Calculated properties

Calculations on Mn diffusion along the (11-22)[1-100] symmetric tilt grain boundary in hcp Ru with RPBE (remark: the same calculation in r2SCAN missed its lab check) yield a segregation energy from its most stable site in bulk Ru (negative if bound) of -0.08 eV.